r2SCAN run on B1 ZrN, +3% biaxial strain in the (111) plane, other dimensions held finished: basal-plane resistivity scaling figure of merit (ρ_0λ) = 7.047 10⁻¹⁶ Ω m², c-axis resistivity scaling figure of merit (ρ_0λ) = 7.107 10⁻¹⁶ Ω m², strain energy per atom = 38.11 meV/atom, average in-plane stress (tensile positive) = 15.86 GPa
r2SCAN+D3(BJ)-ATM run on Ba in Im-3m, -3% biaxial strain in the (001) plane finished: basal-plane resistivity scaling figure of merit (ρ_0λ) = 24.28 10⁻¹⁶ Ω m², c-axis resistivity scaling figure of merit (ρ_0λ) = 21.54 10⁻¹⁶ Ω m², strain energy per atom = 5.026 meV/atom, average in-plane stress (tensile positive) = -0.409 GPa
PBEsol run on Ti2Nb3 in R-3m, #166 finished: basal-plane resistivity scaling figure of merit (ρ_0λ) = 6.561 10⁻¹⁶ Ω m², c-axis resistivity scaling figure of merit (ρ_0λ) = 8.189 10⁻¹⁶ Ω m², Poisson's ratio (Voigt–Reuss–Hill average) = 0.386, polycrystalline P-wave velocity = 5.307 km/s, transverse elastic wave velocity in the polycrystal = 2.289 km/s, Debye temperature (elastic) = 299.0 K
r2SCAN run on Ca2AuMg in P4/mmm, #123 finished: basal-plane resistivity scaling figure of merit (ρ_0λ) = 11.88 10⁻¹⁶ Ω m², c-axis resistivity scaling figure of merit (ρ_0λ) = 12.13 10⁻¹⁶ Ω m²
PBEsol run on Ta2Mo in C2/m, #12 (remark: doubtful: it relaxed to a cell whose proportions differ from the given one's by over 8%) finished: basal-plane resistivity scaling figure of merit (ρ_0λ) = 5.590 10⁻¹⁶ Ω m², c-axis resistivity scaling figure of merit (ρ_0λ) = 9.263 10⁻¹⁶ Ω m²
PBEsol run on TaAg2In in P4mm, #99, on the lattice of ZrAg2In finished: basal-plane resistivity scaling figure of merit (ρ_0λ) = 12.85 10⁻¹⁶ Ω m², c-axis resistivity scaling figure of merit (ρ_0λ) = 14.42 10⁻¹⁶ Ω m²
r2SCAN run on Hf2CuIn in P4/mmm, #123 finished: basal-plane resistivity scaling figure of merit (ρ_0λ) = 13.72 10⁻¹⁶ Ω m², c-axis resistivity scaling figure of merit (ρ_0λ) = 26.54 10⁻¹⁶ Ω m²
PBEsol run on RhCu in P4mm, #99 finished: basal-plane resistivity scaling figure of merit (ρ_0λ) = 6.567 10⁻¹⁶ Ω m², c-axis resistivity scaling figure of merit (ρ_0λ) = 11.26 10⁻¹⁶ Ω m², Poisson's ratio (Voigt–Reuss–Hill average) = 0.330, polycrystalline P-wave velocity = 5.474 km/s, transverse elastic wave velocity in the polycrystal = 2.757 km/s, Debye temperature (elastic) = 396.0 K